We ran AM05 on PdIn2 (P4/mmm) (remark: without LO-TO splitting) and found that its highest-frequency Γ mode without LO–TO splitting is 175 cm^-1.
We ran DFT-PBEsol on Ca3Mg2Cu2As4 (P-3m1) (remark: without LO-TO splitting) and found that its highest-frequency Γ mode without LO–TO splitting is 303 cm^-1.
When SnCu2MgTe3Se (Cm) is calculated with PET-OMat-S (machine-learned potential) (remark: without LO-TO splitting), the highest-frequency Γ mode without LO–TO splitting is 266 cm^-1.
When Au2MgSiTe4 (I-42m) is calculated with DFT-HSE06 (remark: without LO-TO splitting), the highest-frequency Γ mode without LO–TO splitting is 351 cm^-1.
When ordered CdS0.2Te0.8 (I-4) is calculated with DFT-PBEsol (remark: without LO-TO splitting), the highest-frequency Γ mode without LO–TO splitting is 256 cm^-1.
We ran PET-OMat-S (machine-learned potential) on Pt3Al (Pm-3m) (remark: without LO-TO splitting) and found that its highest-frequency Γ mode without LO–TO splitting is 205 cm^-1.
When BaCaOS (P63mc) is calculated with DFT-PBEsol (remark: without LO-TO splitting), the highest-frequency Γ mode without LO–TO splitting is 540 cm^-1.
We ran PET-OMAD-S (machine-learned potential) on Ga3AgBa (I4mm) (remark: without LO-TO splitting) and found that its highest-frequency Γ mode without LO–TO splitting is 172 cm^-1.
When Al2NP (P-4m2) is calculated with DFT (LDA) (remark: without LO-TO splitting), the highest-frequency Γ mode without LO–TO splitting is 547 cm^-1.
We ran DFT-PBEsol on SnB2TiO6 (R-3) ((11-20) biaxial strain, ε = -1.6%) (remark: without LO-TO splitting) and found that its highest-frequency Γ mode without LO–TO splitting is 1227 cm^-1.
We ran PET-OMAD-S (machine-learned potential) on AlCuMg (Cmcm) (remark: without LO-TO splitting) and found that its highest-frequency Γ mode without LO–TO splitting is 450 cm^-1.
When Cd2Zn3S2Te3 (R3m) (+2.4% biaxial strain in the (0001) plane, other dimensions held) is calculated with Stillinger-Weber (force field) (remark: without LO-TO splitting), the highest-frequency Γ mode without LO–TO splitting is 402 cm^-1.
When InAg2Cu (I4/mmm) is calculated with HISS (remark: without LO-TO splitting), the highest-frequency Γ mode without LO–TO splitting is 162 cm^-1.
We ran SevenNet-l3i5 (machine-learned potential) on Ga2PdRh3 (P2/m) (remark: without LO-TO splitting) and found that its highest-frequency Γ mode without LO–TO splitting is 230 cm^-1.
We ran SevenNet-l3i5 (machine-learned potential) on BiCu2LaO2S2 (P4mm) (at the lattice parameters of LaCu2BiO2Se2) (remark: without LO-TO splitting) and found that its highest-frequency Γ mode without LO–TO splitting is 410 cm^-1.
We ran DFT-r2SCAN on CsCo2P2 (I4/mmm) (+1.6% uniaxial strain along [001], other dimensions held) (remark: without LO-TO splitting) and found that its highest-frequency Γ mode without LO–TO splitting is 388 cm^-1.
When InSc2Y2N5 (R3m) is calculated with DFT-r2SCAN (remark: without LO-TO splitting), the highest-frequency Γ mode without LO–TO splitting is 618 cm^-1.
When GaAg3Ba2 (Pmm2) is calculated with DFT-r2SCAN (remark: without LO-TO splitting), the highest-frequency Γ mode without LO–TO splitting is 157 cm^-1.
When ordered W0.5Mo0.5O3 (R3m) is calculated with DFT-r2SCAN (remark: without LO-TO splitting), the highest-frequency Γ mode without LO–TO splitting is 1061 cm^-1.
When Cu2Mg2La (I4/mmm) is calculated with DFT (LDA) (remark: without LO-TO splitting), the highest-frequency Γ mode without LO–TO splitting is 317 cm^-1.
When PdRb2S2 (Immm) (+1% [100] uniaxial strain) is calculated with DFT-PBEsol (remark: without LO-TO splitting), the highest-frequency Γ mode without LO–TO splitting is 317 cm^-1.
We ran HISS on TiGeO4 (I-4m2) ((110) biaxial strain, ε = -2.4%) (remark: without LO-TO splitting) and found that its highest-frequency Γ mode without LO–TO splitting is 812 cm^-1.
When Ba2LaRuO6 (R-3) (+2% uniaxial strain along [11-20], other dimensions held) is calculated with DFT-PBEsol (remark: not the ground state; without LO-TO splitting), the highest-frequency Γ mode without LO–TO splitting is 710 cm^-1.
When WSi2C3 (Imm2) (-0.75% [001] uniaxial strain) is calculated with DFT-PBEsol (remark: without LO-TO splitting), the highest-frequency Γ mode without LO–TO splitting is 764 cm^-1.